YNb₂Ni₂ (I4/mmm) by MACE-MPA-0 (machine-learned potential) -> formation energy -0.2 eV per atom
NiZnTe (P4/nmm) by MACE-MPA-0 (machine-learned potential) -> formation energy -0.1 eV per atom
BaMgAl₂Si (Imm2) by SCAN (remark: doubtful: it includes the strain energy of another functional's geometry) -> formation energy -0.3 eV per atom
Cd3SnS2Se2 (Cmmm) by PBEsol -> formation energy -0.5 eV per atom
Sc₆Os₃RuAu₂ (I4mm) by r2SCAN -> formation energy -0.7 eV per atom
Na₃CdH₅ (I4/mcm) by r2SCAN -> formation energy -0.1 eV per atom
Zr2SnN (R-3m) by RPA@r2SCAN -> formation energy -1.1 eV per atom
GaAl₂BSb₄ (Pm) by r2SCAN+SOC -> formation energy 0.0 eV per atom
B19 MoPt by HSE06 -> formation energy -0.4 eV per atom
Nb₈Sn (Fmmm) by HSE06 -> formation energy -0.1 eV per atom
SSe₂ (P4₁2₁2) by PET-OMat-S (machine-learned potential) -> formation energy 0.3 eV per atom
MgLaNi2P2 (P-3m1) by N12 -> formation energy -1.0 eV per atom
La₃LuAu₄O₄ (I4mm) by optPBE-vdW -> formation energy -2.4 eV per atom
Ac₄N₂O₃ (C2/m) by r2SCAN -> formation energy -2.5 eV per atom
Ir₁₀CoNi (I4/mmm) by PET-OMat-S (machine-learned potential) -> formation energy 0.0 eV per atom
Ta₃Nb₄ (I4/mmm) by HSE06 -> formation energy 0.0 eV per atom